H/Si(110) (H-capped everywhere but the reacting site), band of the antisymmetric Si-H stretch of SiH3 bonded to Ge (one mode per cell) at the reacting site before the step SiH3* → SiH* + H2(g) (at two bonded surface atoms (Ge-SiH3 and Ge-H)), 1.3 nm² cell by DFT-PBEsol (remark: not checked against measurements) -> integrated IR absorption intensity per cell, polarised along the surface normal 0.1 km/mol
(101)-oriented alpha-cristobalite SiO$_{2}$ with 4.9 Q3 Si-OH surface sites per nm², band of the umbrella of CH3 bonded to C (2 modes per cell) at the reacting site after the step O-H* + Hf(MeCp)2Me(OMe) → O-Hf(MeCp)2(OMe)* + CH4, 1.6 nm² cell by DFT-PBEsol (remark: not checked against measurements; the product may have lower forms) -> integrated IR absorption intensity per cell, polarised along the surface normal 0.8 km/mol